Simulation summary

r²SCAN predicts that tetragonal Al2GaCo2Mn2SrAs (space group P4mm, #99) has an energy relative to the most stable decomposition products of 194 meV per atom.
HSE gives cubic InGe5N7 (space group F-43m, #216) a computed E_gap of 0.00 eV.
r2SCAN+rVV10 predicts that orthorhombic RuAu2Se3 (space group Pca21, #29) has a mean atomic volume of 18.9 Å^3/atom.
HSE predicts that monoclinic FeCsO2 (space group Cc, #9) has a computed E_gap of 4.83 eV.